## Rh2O3 (rhodium(III) oxide) (space group #71)
derived from HSE06 under pressure (with r²SCAN's cells and pressures) results
fall in the excess of the least direct HSE06 gap over the band gap for 1% more volume: 0.000 meV